tetragonal Ni2RhIr (I-4m2) | DFT (r2SCAN) | E_form: 0.01 eV per atom